DFT results

HfZrO₄ (HZO) (space group Pc), Y_Zr-C_O pair, polar o-phase, (001) planes stacked Hf/Zr/Hf/Zr, q = -1, O site with 2 × d(Hf–O) of 2.13–2.25 Å and 2 × d(Zr–O) of 2.13–2.26 Å by r2SCAN (remark: such values missed their lab check) -> O 1s initial-state CLS (binding-energy scale, perfect-crystal reference) of one atom at a distance of 2.3 Å from the defect centre -0.25 eV, O 1s initial-state CLS (binding-energy scale, perfect-crystal reference) of one atom at a distance of 2.4 Å from the defect centre -0.32 eV, O 1s initial-state CLS (binding-energy scale, perfect-crystal reference) of one atom at a distance of 2.6 Å from the defect centre -0.39 eV, O 1s initial-state CLS (binding-energy scale, perfect-crystal reference) of one atom at a distance of 2.7 Å from the defect centre 1.36 eV, O 1s initial-state CLS (binding-energy scale, perfect-crystal reference) of one atom at a distance of 2.8 Å from the defect centre 0.00 eV, O 1s initial-state CLS (binding-energy scale, perfect-crystal reference) of one atom at a distance of 2.9 Å from the defect centre -0.45 eV
monoclinic zirconium dioxide, V_Zr-Ta_Zr pair, charge state -3 by r2SCAN (remark: such values missed their lab check) -> O 1s initial-state CLS (binding-energy scale, perfect-crystal reference) of one atom at a distance of 1.3 Å from the defect centre -0.58 eV, O 1s initial-state CLS (binding-energy scale, perfect-crystal reference) of one atom at a distance of 1.4 Å from the defect centre -0.37 eV, O 1s initial-state CLS (binding-energy scale, perfect-crystal reference) of one atom at a distance of 2.5 Å from the defect centre -0.05 eV, O 1s initial-state CLS (binding-energy scale, perfect-crystal reference) of one atom at a distance of 2.6 Å from the defect centre -1.21 eV, O 1s initial-state CLS (binding-energy scale, perfect-crystal reference) of one atom at a distance of 2.7 Å from the defect centre -0.39 eV, O 1s initial-state CLS (binding-energy scale, perfect-crystal reference) of one atom at a distance of 2.8 Å from the defect centre -0.92 eV
sapphire (aluminum oxide), La_Al-F_O pair, charge state -1 by r2SCAN (remark: such values missed their lab check) -> O 1s initial-state CLS (binding-energy scale, perfect-crystal reference) of one atom at a distance of 3.1 Å from the defect centre -0.43 eV, O 1s initial-state CLS (binding-energy scale, perfect-crystal reference) of one atom at a distance of 3.2 Å from the defect centre -0.73 eV, O 1s initial-state CLS (binding-energy scale, perfect-crystal reference) of one atom at a distance of 3.4 Å from the defect centre -0.91 eV, O 1s initial-state CLS (binding-energy scale, perfect-crystal reference) of one atom at a distance of 3.6 Å from the defect centre -0.32 eV, O 1s initial-state CLS (binding-energy scale, perfect-crystal reference) of one atom at a distance of 4.4 Å from the defect centre -0.66 eV
monoclinic HfO2 (space group P21/c), Al on Hf's site next to interstitial Cu, charge +2 by r2SCAN (remark: such values missed their lab check) -> O 1s binding energy shift from the defect-free crystal in the initial-state approximation, for one atom 2.8 Å from the defect centre (highest value of 3 site types at this distance) 1.78 eV, initial-state O 1s ΔBE referenced to the defect-free host (1 atom, distance to defect center 2.9 Å, algebraic minimum over 2 nonequivalent sites at that distance) 0.20 eV, initial-state chemical shift of the oxygen 1s binding energy, referenced to the perfect lattice, for the atom with the higher value of 2 distinct kinds lying 2.9 Å from the centre of the defect 1.72 eV, O 1s initial-state CLS (binding-energy scale, perfect-crystal reference) of one atom at a distance of 3.7 Å from the defect centre 0.48 eV, O 1s initial-state CLS (binding-energy scale, perfect-crystal reference) of one atom at a distance of 5.5 Å from the defect centre 0.55 eV
zircon (ZrSiO₄), V_Zr-F_O pair, charge state -1 by r2SCAN (remark: such values missed their lab check) -> O 1s binding-energy shift from the defect-free crystal in the initial-state approximation (average of 2 atoms 2.4 Å from the defect center) -0.95 eV, initial-state ΔBE(O 1s) w.r.t. perfect crystal (one atom at r = 2.5 Å from defect center, 3rd highest value of 3 site types at this r) -1.62 eV, O 1s BE shift vs. defect-free bulk in the initial-state approximation (single atom 2.5 Å from the defect centre, 2nd highest in value of 3 environments at this distance) -1.41 eV, O 1s binding energy shift from the defect-free crystal in the initial-state approximation, for one atom 2.5 Å from the defect centre (highest value of 3 site types at this distance) 1.83 eV, O 1s initial-state CLS (binding-energy scale, perfect-crystal reference) of one atom at a distance of 3.1 Å from the defect centre 2.26 eV, initial-state O 1s ΔBE referenced to the defect-free host (1 atom, distance to defect center 3.3 Å, algebraic minimum over 2 nonequivalent sites at that distance) -1.38 eV
cubic yttria (space group Ia3̄), Ge_Y-Al_Y pair, defect charge +1, sites: Y (6 × O at 2.28 Å) and Y (6 × O at 2.25–2.33 Å) by r2SCAN (remark: such values missed their lab check) -> O 1s initial-state CLS (binding-energy scale, perfect-crystal reference) of one atom at a distance of 3.4 Å from the defect centre -0.21 eV, O 1s initial-state CLS (binding-energy scale, perfect-crystal reference) of one atom at a distance of 3.5 Å from the defect centre 0.12 eV, O 1s initial-state CLS (binding-energy scale, perfect-crystal reference) of one atom at a distance of 3.7 Å from the defect centre 0.26 eV, O 1s initial-state CLS (binding-energy scale, perfect-crystal reference) of one atom at a distance of 3.8 Å from the defect centre 1.16 eV
α-quartz SiO2 (space group P3221), B on Si's site next to Mg on Si's site, charge -1 by r2SCAN (remark: such values missed their lab check) -> O 1s initial-state CLS (binding-energy scale, perfect-crystal reference) of one atom at a distance of 1.5 Å from the defect centre -0.13 eV, O 1s initial-state CLS (binding-energy scale, perfect-crystal reference) of one atom at a distance of 2.4 Å from the defect centre -0.55 eV, O 1s initial-state CLS (binding-energy scale, perfect-crystal reference) of one atom at a distance of 2.5 Å from the defect centre -0.43 eV, initial-state O 1s ΔBE referenced to the defect-free host (1 atom, distance to defect center 2.6 Å, algebraic minimum over 2 nonequivalent sites at that distance) -2.74 eV, initial-state chemical shift of the oxygen 1s binding energy, referenced to the perfect lattice, for the atom with the higher value of 2 distinct kinds lying 2.6 Å from the centre of the defect 0.44 eV, O 1s initial-state CLS (binding-energy scale, perfect-crystal reference) of one atom at a distance of 2.9 Å from the defect centre -0.31 eV
hafnon (hafnium silicate), Hᵢ-Al_Si pair, charge state 0 by r2SCAN (remark: such values missed their lab check) -> O 1s initial-state CLS (binding-energy scale, perfect-crystal reference) of one atom at a distance of 2.9 Å from the defect centre 0.03 eV, Si 2p initial-state CLS (binding-energy scale, perfect-crystal reference) of one atom at a distance of 2.9 Å from the defect centre 0.09 eV, O 1s initial-state CLS (binding-energy scale, perfect-crystal reference) of one atom at a distance of 3.3 Å from the defect centre -0.04 eV, O 1s initial-state CLS (binding-energy scale, perfect-crystal reference) of one atom at a distance of 3.4 Å from the defect centre 0.07 eV, O 1s initial-state CLS (binding-energy scale, perfect-crystal reference) of one atom at a distance of 4.9 Å from the defect centre 0.23 eV